{"compound": "Sr2Ca4La", "space_group": "P3m1", "system": "(11-20) surface, 7.8 Å film", "method": "WC", "remark": "doubtful: it includes the strain energy of another functional's geometry", "surface energy γ [J m-2]": 0.71}
{"compound": "CaMgP₂Se₆", "space_group": "R3", "method": "MACE-MPA-0+D3(BJ) (machine-learned potential)", "E_f [eV per atom]": -0.77}